{"formula": "BaY2Si6", "sg": "R-3m, no. 166", "xc": "r2SCAN-L", "calculated bandgap [eV]": 0.00}
{"formula": "Ag2Cu2InSn", "sg": "I4mm, no. 107", "xc": "DFT-PBEsol", "bulk modulus B [GPa]": 93}
{"formula": "Ga3Al2AsSb4", "sg": "Imm2, no. 44", "xc": "evGW0@r2SCAN", "calculated direct band gap [eV]": 1.133}
{"formula": "VIr", "sg": "P21/m", "xc": "hybrid DFT (HSE06)", "remark": "doubtful: it includes the strain energy of another functional's geometry", "formation energy per atom [eV per atom]": -0.55}
{"formula": "InGa4N5", "sg": "Imm2, no. 44", "xc": "PET-OMat-S (machine-learned potential)", "Debye characteristic temperature from elastic data [K]": 552.4}
{"formula": "Sr4PbO5", "sg": "I4, no. 79", "xc": "SevenNet-l3i5 (machine-learned potential)", "formation energy per atom [eV per atom]": -2.39}
{"formula": "Be4SeTe3", "sg": "P-4m2, no. 115", "xc": "DFT (LDA)", "formation energy per atom [eV per atom]": -0.46}
{"formula": "YSc2GaN4", "sg": "Cmmm, no. 65", "case": "-2.4% biaxial strain in the (001) plane, other dimensions held", "xc": "DFT (r2SCAN)", "calculated bandgap [eV]": 0.75}
{"formula": "AgCuCo2O4", "sg": "P-6m2", "xc": "PET-OMat-S (machine-learned potential)", "lowest q = 0 optical phonon frequency ν_opt (minus sign if imaginary) [cm⁻¹]": 45.04}
{"formula": "Cd2Zn4Se4STe", "sg": "P1, no. 1", "xc": "PET-MAD-S 1.6 (machine-learned potential)", "bulk modulus B [GPa]": 55}
{"formula": "ZnSe", "xc": "DFT-PBEsol", "remark": "doubtful", "static k value": 10.3, "experiment": "static permittivity 9.1 (clamped)"}
{"formula": "KNaLiP", "sg": "R3m, no. 160", "xc": "DFT (LDA)", "atomic volume [A^3/atom]": 24.4}
{"formula": "SrY2F8", "sg": "C2/m, no. 12", "case": "-1.5% uniaxial strain along [001], other dimensions held", "xc": "HISS", "calculated direct band gap [eV]": 10.65}
{"formula": "RbGaIn2Cl6", "sg": "R3", "xc": "DD-r2SCANH", "calculated bandgap [eV]": 4.96}
{"formula": "GaAl3N3As", "sg": "Pm, no. 6", "case": "+1.6% uniaxial strain along [100], other dimensions held", "xc": "DFT (LDA)", "density of states N(E) averaged over approximately EF ± 0.2 eV [states/eV per atom]": 0.076, "strain energy per atom [meV per atom]": 2.764, "uniaxial stress (tension positive) [GPa]": 4.328}
{"formula": "CuInSO", "sg": "C2/m", "xc": "AM05", "Voigt–Reuss–Hill shear modulus [GPa]": 16.64, "E_Hill [GPa]": 46.88, "maximum zone-centre vibrational frequency of the computational cell [cm⁻¹]": 581.5, "ν_VRH": 0.409, "speed of sound (longitudinal, polycrystalline) [km s⁻¹]": 4.507, "S-wave velocity of the polycrystalline material [km s⁻¹]": 1.769}